Calculated properties

- triclinic SrGaB2S5O (#1): DFT (PBEsol) (remark: doubtful: the cell and its end members may not have kept one structure) formation energy referenced to the R-3 phases of SrGaB2O6 and SrGaB2S6 -42.44 meV/atom